{"compound": "trigonal CoCuAl4", "space_group": "P3m1", "system": "Ga substituting for Al (next to 9 Al and 3 Cu), 1 out of 16", "method": "HISS", "density of states within about 0.4 eV of the Fermi level [states/eV per atom]": 0.293, "spin polarisation near the Fermi level [%]": -8.36, "net spin moment of the cell [μB]": 7.632, "largest spin moment on one atom [μB]": 1.910}
{"compound": "rhombohedral Ba3CaNi", "space_group": "R-3m", "system": "Al substituting for Ni, 1 out of 7", "method": "GAM", "density of states within about 0.4 eV of the Fermi level [states/eV per atom]": 1.084}
{"compound": "monoclinic IrCo5", "space_group": "Cm", "system": "neutral Ir-on-Co antisite (site 4 of 5), 36-atom cell, Co-rich growth conditions", "method": "DFT-r2SCAN", "formation energy [eV]": 0.05}
{"compound": "Ba2AgAuPb12", "space_group": "I4/mmm", "method": "DFT (LDA)", "theoretical band gap [eV]": 0.00}
{"compound": "tetragonal actinium oxychloride (AcOCl)", "space_group": "P4/nmm", "system": "neutral missing O atom, 24-site supercell", "method": "DD-RSH-CAM", "theoretical widest gap near the Fermi level [eV]": 4.572, "theoretical gap between filled and empty levels [eV]": 2.343}
{"compound": "MgZn2-type YbCd2", "system": "(10-10) slab, t_film = 10.2 Å", "method": "DFT-r2SCAN", "work function [eV]": 3.30}
{"compound": "TaCo2Ni", "space_group": "I-4m2", "system": "(100) surface, 7.2 Å film", "method": "vdW-DF-cx", "theoretical band gap [eV]": 0.00}
{"compound": "rhombohedral MnNiSTe", "space_group": "R3m", "system": "2D sheet, 1-layer-thick film", "method": "DFT-r2SCAN", "remark": "doubtful", "magnetic moment [μB/atom]": 0.86}
{"compound": "tetragonal Ti4Nb4Rh", "space_group": "I4/mmm", "system": "Ta substituting for Nb, 1 out of 12", "method": "DFT-HSE06", "density of states within about 0.4 eV of the Fermi level [states/eV per atom]": 1.028}
{"compound": "monoclinic Sc2GaAl5N8", "space_group": "Cm", "method": "DFT-r2SCAN", "lattice constant a [Å]": 11.21, "lattice constant b [Å]": 6.422, "lattice constant c [Å]": 5.098}
{"compound": "tetragonal PdPtAuZn", "space_group": "I4/mmm", "method": "r2SCAN+SOC", "density of states within about 0.4 eV of the Fermi level [states/eV per atom]": 0.354}
{"compound": "BaSrZn2O4", "space_group": "Amm2", "method": "SevenNet-0 (machine-learned potential)", "remark": "doubtful: the cell and its end members may not have kept one structure", "energy of mixing from BaZnO2 and SrZnO2 in the Cmcm structure [meV/atom]": 9.990}